First-principles data

At the PBE0 level, AlB3N4 in P-6m2 (at 8 GPa) shows a calculated band gap E_g of 5.44 eV.